DFT results

At the r2SCAN level, amorphous Zn46Sn23In17W14 oxide (remark: a learned potential made the glass) shows a low-frequency dielectric constant of 15.2.